First-principles data

WC run on tetragonal PbCaF₄ in P4/mmm finished: calculated band gap Eg = 4.39 eV
WC run on SrZnAs in C2/m, on the lattice of SrZnP finished: calculated band gap Eg = 0.38 eV
GW (G0W0 from r2SCAN) run on Si2SSe3 in Cm finished: calculated band gap Eg = 3.68 eV
GW (G0W0 from HSE06) run on orthorhombic ordered Ga₀.₇₅Al₀.₂₅P₀.₅Sb₀.₅ in Cmm2 finished: calculated band gap Eg = 1.09 eV
DD-r2SCANH run on trigonal SnO₂ in P3₂21 finished: calculated band gap Eg = 4.82 eV; vs lab value: SnO2 (phase not stated): band gap = 3.5 eV (approximate value, undoped n-type)
HSE12 run on tetragonal Ba₂SbH in P4/nmm finished: calculated band gap Eg = 1.35 eV
HSE06 run on NaHgBiS4 in I-4 finished: calculated band gap Eg = 1.68 eV
GW (G0W0 from r2SCAN) run on cubic ordered Mg₀.₇₅Hg₀.₂₅Te in P4̄3m finished: calculated band gap Eg = 2.27 eV
DD-r2SCANH run on K2SeSO5 in P1 finished: calculated band gap Eg = 7.92 eV
LDA run on α-NaFeO2-type SrHfN₂ in R3̄m, (0001) biaxial strain, ε∥ = +2%, ε⊥ = 0 finished: calculated band gap Eg = 0.19 eV
HSE06 run on hexagonal ZrPdGe in P6̄m2 finished: calculated band gap Eg = 0.00 eV
HSE06 run on rhombohedral Be₃ZnS₃Te in R3m finished: calculated band gap Eg = 2.44 eV
HSE06 run on rhombohedral MgCdPd₃Si in R3m, +1.6% uniaxial deformation along [11̄00], cell otherwise fixed finished: calculated band gap Eg = 0.00 eV
vdW-DF3-opt2 run on GaAl6P7 in R3m finished: calculated band gap Eg = 1.49 eV
SCAN+rVV10 run on orthorhombic In₂BAl₂Sb₅ in Imm2 (remark: doubtful: the gap is so narrow that the bands may be crossed or inverted) finished: calculated band gap Eg = 0.12 eV
DSH run on orthorhombic ordered ZrSn₀.₅Ge₀.₅O₄ in Cmmm finished: calculated band gap Eg = 4.48 eV
TM run on tetragonal Co₂HfSi₂ in I4/mmm, biaxial ε∥ = +0.75%, (100) plane finished: calculated band gap Eg = 0.00 eV
AM05 run on rhombohedral Ce₂TeH₄ in R3̄m finished: calculated band gap Eg = 0.00 eV
HSE06 run on orthorhombic TiGeSi in Imm2 finished: calculated band gap Eg = 0.00 eV
HSE06 run on CrGeS2 in R-3m, on the lattice of CrSnS2 finished: calculated band gap Eg = 0.00 eV
HISS+SOC run on cubic TiPdCuIn in F4̄3m finished: calculated band gap Eg = 0.00 eV
HSE06 run on orthorhombic Na₂MgCl₄ in Cmmm finished: calculated band gap Eg = 6.67 eV
r2SCAN run on tetragonal PbLaS₂F in P4/nmm finished: calculated band gap Eg = 0.30 eV
TASK run on orthorhombic Ca₂MgPAs in Cmc2₁ finished: calculated band gap Eg = 2.36 eV